Compound & Functional & Remark & Work of separation [J/m²] \\
\hline
P42/mnm IrO2(101) on R-3c LaAlO3(0001), fit 4 & r2SCAN+rVV10 & this method failed a lab check: work of separation & 1.71 \\
hexagonal GaN(0001)B with a Hf3AlN(001) overlayer, fit 4 & r2SCAN+rVV10 & this method failed a lab check: work of separation & 4.00 \\